F at the coincidence interface of Ru(0001) with β-Si3N4(0001) (one solute atom per 1.58 nm², matched at 25:3 surface cells, rotated by 30°, Si3N4 strained by 2.6% and 2.6%) was studied in RPBE (remark: the same calculation in r2SCAN missed its lab check; an idealized interface, with no sites tried inside the Si3N4; the fracture surfaces are metastable), where its Rice-Wang change in the work of separation per solute atom (negative if embrittling) (solute on the Ru fracture surface) equals -0.92 eV.
An In atom (neighbours O at 2.03, 2.04, 2.08, 2.25 and 2.27 Å; nearest metal In at 3.14 Å; 2.27 Å from the defect) at an O vacancy (charge +2; the missing O was bonded to 4 In; nearest metals In at 2.3 Å, In at 2.3 Å, In at 2.5 Å, In at 2.7 Å and Ga at 3.8 Å) in amorphous oxide of In and Ga in the atomic ratio 2:1 was studied in r2SCAN (remark: such values missed their lab check, which had only other elements; a learned potential made the glass), where its quadrupole coupling C_Q of ¹¹⁵In equals -339 MHz and its field-gradient asymmetry η equals 0.39.
Within r2SCAN, cubic AlAs (F4̄3m) (under [221] uniaxial tensile stress) is found to have a lowest phonon frequency (over a small supercell's wavevectors without the translations, negative if imaginary, at 17.5% tensile strain) of 2.49 THz.
Scandium at the aluminum position (ScAl) in 2H-AlN (neutral charge state) was studied in PBEsol (partly with r2SCAN force constants) + T-matrix (remark: not checked against measurements), where its lowest resonant phonon-scattering frequency (sharp or broad, from the scattering phase shifts) equals 5.3 THz.
Within r2SCAN with HSE06 band edges, interstitial palladium (Pdᵢ) in luzonite Ga₀.₇₅Al₀.₂₅As (ordered alloy, at the chemical-potential limit that minimizes the defect formation energy, μ_Pd = -0.75 eV referenced to the element) (remark: a lower state may be missing; not checked against measurements) is found to have a formation energy with Fermi level at valence band top (charge +1) of 1.84 eV, a formation energy with Fermi level at valence band top (charge 0) of 1.94 eV and a formation energy with Fermi level in mid gap of 1.94 eV.
Within HSE06, Ruᵢ diffusion in anatase (TiO₂) (path: the lowest for long-range travel, charge +2) (remark: not checked against measurements) is found to have a lowest principal value of the saddle's elastic dipole less the ground state's orientation average (positive if it expands the crystal) of -5.1 eV, a middle principal value of the saddle's elastic dipole less the ground state's orientation average (positive if it expands the crystal) of -0.7 eV and a highest principal value of the saddle's elastic dipole less the ground state's orientation average (positive if it expands the crystal) of 9.3 eV.
CC(O)CCO(a) → CC(C)O(a) + CO(a) on the iridium (100) surface was studied in harmonic transition-state theory on r2SCAN+rVV10//rev-vdW-DF2 (remark: the same calculation in rev-vdW-DF2 missed its lab check on barriers), where its log10 of the forward rate constant in s⁻¹ (200 °C) equals 9.4, its log10 of the forward rate constant in s⁻¹ (300 °C) equals 10.1, its log10 of the forward rate constant in s⁻¹ (400 °C) equals 10.5 and its log10 of the backward rate constant in s⁻¹ (300 °C, per site at unit coverages) equals 2.0.
An O atom (neighbours Zn at 1.94 Å (which has 4 O), Zn at 1.94 Å (4 O), In at 2.14 Å (6 O); 3.61 Å from the defect) at an O vacancy (charge 0; the missing O was bonded to 1 In and 3 Zn; nearest metals In at 1.8 Å, Zn at 1.9 Å, Zn at 2.1 Å, Zn at 2.7 Å and Zn at 3.7 Å) in amorphous In-Ga-Zn oxide (In:Ga:Zn = 5:1:6) (1 eV broadening, energy scale calibrated to ZnO's measured peak) was studied in r2SCAN with a full core hole (remark: such values missed their lab check; a learned potential made the glass), where its onset of the O K-edge absorption (where the cross-section reaches 0.25 Mb) equals 531.47 eV, its centroid of the O K-edge absorption (over 528 to 548 eV) equals 538.31 eV, its peak energy of the O K-edge absorption (1st of 4 peaks) equals 534.0 eV, its peak energy of the O K-edge absorption (2nd of 4 peaks) equals 537.5 eV, its peak energy of the O K-edge absorption (3rd of 4 peaks) equals 542.9 eV and its peak energy of the O K-edge absorption (4th of 4 peaks) equals 545.4 eV.
Within r2SCAN ΔSCF on r2SCAN+rVV10 geometries, a surface Zr atom (bonded to 6 O, and to C and F of the adsorbate; 1.3 Å below the adsorbate-free surface's top heavy atom) beside intact adsorbed hexafluorobutadiene on clean monoclinic ZrO₂(1̄11) surface (coverage 0.75 × 10¹⁴ cm⁻²) (remark: its lab check passed, but had no case like this; at best metastable, as a reacted form is lower; less sure for a transition metal in a compound) is found to have a core-level Zr 3d5/2 binding-energy shift (relative to the substrate's own line) of -0.29 eV, an initial-state part of the Zr 3d5/2 shift (relative to the substrate's own line) of -0.23 eV and a final-state (screening) part of the Zr 3d5/2 shift (relative to the substrate's own line) of -0.06 eV.
gaseous SiMe2(OSiH3) (name: dimethyl(siloxo)silicon) was studied in binary-encounter-Bethe (BEB) theory on G0W0 levels//ωB97X-D3(BJ) (remark: not checked against measurements), where its electron energy at the peak of the ionization cross section equals 70 eV.
A Zn atom (bonded to 4 O; 3.46 Å from the defect) at interstitial H (charge -1; as a hydroxyl; nearest metals Zn at 2.3 Å, Ga at 2.5 Å, Ga at 3.1 Å, Zn at 3.4 Å and Ga at 3.4 Å) in amorphous Ga-Zn oxide (Ga:Zn = 2:1) was studied in HSE06 on r2SCAN geometries (remark: such values missed their lab check; a learned potential made the glass; metals trap two of the electrons), where its quadrupole coupling C_Q of ⁶⁷Zn equals 12.9 MHz.
Within r2SCAN, palladium at the zirconium position (PdZr) in ordered Hf₀.₅Zr₀.₅O₂ (P2₁) (ordered phase of the alloy) is found to have a distance from the Pd atom to its nearest neighbour, O (charge -4) of 2.06 Å and a displacement of the Pd atom from the lattice site (charge -4) of 1.17 Å.
SiCl₃CH₃/C54-TiSi₂(131) (Si/Ti-terminated, axis convention a < b < c) was studied in optB88-vdW//rev-vdW-DF2 (remark: the same calculation in rev-vdW-DF2 missed its lab check on binding energies), where its harmonic free energy of adsorption at 10 Pa (200 °C) equals 0.18 eV, its harmonic free energy of adsorption at 10 Pa (300 °C) equals 0.43 eV and its harmonic free energy of adsorption at 10 Pa (400 °C) equals 0.67 eV.
A surface Ga atom (bonded to 3 As, and to S of the adsorbate; 0.6 Å below the adsorbate-free surface's top heavy atom) beside intact adsorbed H2S on clean In₀.₅Ga₀.₅As(110) (coverage 0.69 × 10¹⁴ cm⁻²) was studied in PBEsol ΔSCF on r2SCAN+rVV10 geometries (remark: its lab check passed, but had no case like this; the alloy is an ordered stand-in), where its core-level Ga 2p3/2 binding-energy shift (relative to the substrate's own line) equals 0.09 eV.
SiCl₄(a) → SiCl₃(a) + Cl(a) on Si-terminated t-MoSi₂(112) predosed to a coverage of 14.5 F atoms/nm² (slab area 1.24 × 10⁻¹⁴ cm² per cell) was studied in harmonic transition-state theory on rev-vdW-DF2 (remark: this method missed its lab check on clean surfaces' barriers; the surface itself rearranges; the layer has a lower arrangement that the search missed; the saddle has no imaginary mode on a rigid slab; may include a further rebuilding of the surface; the saddle is mainly another motion than the bond's breaking; may be too fast, as any rise to the separated fragments isn't counted), where its log10 of the forward rate constant in s⁻¹ (200 °C) equals -22.6, its log10 of the forward rate constant in s⁻¹ (300 °C) equals -16.7 and its log10 of the forward rate constant in s⁻¹ (400 °C) equals -12.5.
Within PBE0-D3(BJ) on r2SCAN+rVV10 geometries, the reaction Si-N + HBr → Si-Br + H-N of one molecule with one Si-N bond in amorphous SiOCN with 11 at.% H (Si₄₀O₄₀N₁₈C₁₀H₁₄ model) (on average for 3 bonds taken as representative) (remark: barely checked against measurements; the glass is a bond-switching model; probably about 0.2 eV too low, to judge by coupled cluster on molecules; many such bonds gave no path; at some sites the attacked bond doesn't fully break) is found to have a transition-state energy (relative to the free gas and the empty glass) of 1.61 eV and an activation barrier (from the molecule's lowest state beside the bond) of 2.16 eV.